Q: What does PBEsol, harmonic give for tetragonal GeNaRh (space group No. 129) (element: Rh)?
A: The one-dimensional root mean square displacement of rhodium atoms at 298 K (PBEsol) is 0.083 Å.